First-principles data

PtS2 [#14] (gap: HSE06, wavelength: 1550, thickness: 500) was studied in PBE with spin-orbit coupling, by independent particles and with the shift to HSE06's gap, at 1550 nm, where its refractive index at 1550 nm, if that lies below the direct gap with spin-orbit coupling equals 3.12 and its birefringence at 1550 nm, if that lies below the direct gap with spin-orbit coupling equals 0.895.